With SevenNet-0 (machine-learned potential), we obtain for MgZn4CdO6 (No. 8) a bulk modulus K of 123 GPa.
Calculations on HfTi2Ni3Sn3 (No. 44) with SevenNet-0 (machine-learned potential) yield a bulk modulus K of 132 GPa.